DFT results

cubic InP in F-43m, no. 216, Cu_i at the In-terminated core of the 90° Shockley partial, Burgers vector 1/6⟨112⟩, line along ⟨110⟩, glide plane (111), core structure: glide set, with the double-period reconstruction, one defect per 16.7 Å of line / DFT (r2SCAN) / nearest-neighbor distance of Cu in bulk, q = +1: 2.38 angstrom / Löwdin charge of Cu in the bulk, charge state +1: 0.81 e